| Formula | Symmetry | System | Method | Remark | Result |
|---|---|---|---|---|---|
| Ti2Pt(100) surface | I4/mmm | 11.0 Å slab | r2SCAN meta-GGA | - | mean nearest-neighbour (NN) spacing 2.657 angstrom; slab thickness between the outermost nuclei 9.295 angstrom; smallest interatomic separation 2.604 angstrom |
| Sr3ScIn12 | P4/mmm | neutral Sc-on-Sr antisite (site 2 of 2), 32-atom cell, from the pure elements | r2SCAN+SOC | doubtful: it includes the strain energy of another functional's geometry | energy of formation 0.19 eV |
| MgC5P2H16O9Cl2 | P-1 | neutral oxygen-site vacancy (site 1 of 9), 70-atom simulation cell, with respect to the elemental phases | r2SCAN+D3(BJ) | - | energy of formation 3.53 eV |
| La2BiO2 | I4/mmm | - | HSEsol | - | N(E) within ~0.4 eV of EF 0.146 states/eV per atom |
| RbCaSb(100) surface | P4/nmm | 10.7 Å slab | DFT-LDA | - | electron affinity 1.82 eV |
| NaInTiF6 | P312 | neutral fluorine-site vacancy, calculated in a cell of 27 atoms | DFT (PBEsol) | - | net spin magnetization integrated over the cell 1 μB; maximum atom-resolved spin moment 0.401 μB |
| MgCdZn2S4 | I-42m | mercury-on-zinc substitution, sublattice concentration 1/8 | MACE-MPA-0 (machine-learned potential) | - | substitution energy E_sub 1.41 eV |
| Ti15Te10Br2 | P-1 | long dopant–dopant distance | DFT-LDA | - | N(E) within ~0.4 eV of EF 0.829 states/eV per atom |